DFT results

a mean-field microkinetic model on rev-vdW-DF2 (worse than guessing on published processes) gives thermal ALD of ruthenium on Ru(0001) with RuCp(CO)2Et as the precursor and HCHO as the co-reactant (doses: 10 Pa for 2 s then 100 Pa for 10 s, with 5 s purges) (remark: this model missed its lab check; the model has no sink for the precursor's carbon, so any that stays limits growth; no growth of Ru, with solid C favoured; that may be false, as this functional puts deposition too far uphill) a net GPC (Ru, 100 °C) of 0.00 atoms/nm², a net GPC (Ru, 200 °C) of 0.00 atoms/nm², a net GPC (Ru, 300 °C) of 0.00 atoms/nm² and a net GPC (Ru, 400 °C) of 0.00 atoms/nm².